Computed values

ωB97X-D3(BJ) gives the gas-phase ligand exchange Ta(N(CH3)2)5 + AlH(CH3)2 → TaH(N(CH3)2)4 + Al(N(CH3)2)(CH3)2 an entropy change at 298 K and 1 bar from the separated reactants to the singlet activated complex of step 2 of 2 of -231.2 J/(mol K) and a zero-point vibrational energy (ZPVE) of the transition state relative to the separated reactants for singlet step 2 of 2 of 20.0 kJ mol⁻¹.